Simulation summary

When the (100) surface of ordered InP0.2As0.8 [I-4m2] (4.3 Å film) is calculated with r2SCAN, the EA is 3.61 eV.
We ran HSE06@PBE on the (11-20) surface of ferroelectric LiO3Ta [R3c] (7.8 Å film) and found that its ionization potential (IP) is 8.20 eV.
When the point defect V_{Zn}^× in ordered Zn0.25Cd0.75S [P-43m] (32-atom cell) is calculated with revPBE+D3 (remark: doubtful: the moment doesn't fit the electron count, so bands are partly filled on this k-mesh), the net μ_spin per cell is 0.888 μB and the highest spin moment of any atom is 0.076 μB.
When the (11-20) surface of ordered Ta0.5Nb0.5C [R-3m] (6.3 Å film) is calculated with LDA, the mean distance to the closest neighbouring atom is 2.102 Å, the z_max − z_min of the slab's atomic positions is 4.658 Å and the min. internuclear distance is 2.050 Å.
We ran PET-MAD-S 1.6 (machine-learned potential) on Cu2S4ZnZr [I-42m] and found that its atomic volume is 19.8 Å3/atom.
We ran PBE on ordered In0.5Ga0.5AlO3 [R3] and found that its effective mass of electrons is 0.30 m_0.
We ran MACE-MPA-0 (machine-learned potential) on ordered In0.375Ga0.625P0.75As0.125Sb0.125 [Cm] and found that its atomic volume is 24.4 Å3/atom.
When a neutral Al vacancy (4-fold site) in Al2CS [Cm] (under -1.6% of biaxial strain in the (11-20) plane (on the ordered crystal's own axes), 32-atom cell) is calculated with PBE+D3(BJ) (remark: doubtful: the moment doesn't fit the electron count, so bands are partly filled on this k-mesh), the net μ_spin per cell is 1.172 μB and the highest spin moment of any atom is 0.880 μB.
We ran PBE+D3 on the (110) surface of chalcopyrite P2SnZn [I-42d] (7.9 Å film) and found that its EA is 4.47 eV. In the lab, P2SnZn (chalcopyrite, I-42d) shows an electron affinity of 4.25 eV.
We ran LDA on a sheet of BiS2SbSe (remark: doubtful: it includes the strain energy of another functional's geometry) and found that its formation enthalpy is -0.31 eV/atom.
We ran PBEsol on the (11-20) surface of layered LiMoO2 [R-3m] (5.5 Å film) and found that its mean distance to the closest neighbouring atom is 1.955 Å, its z_max − z_min of the slab's atomic positions is 4.186 Å and its min. internuclear distance is 1.894 Å.
When B2 MgSc [Pm-3m] is calculated with r2SCAN, the density of states within about 0.4 eV of the Fermi energy is 1.003 states/eV per atom.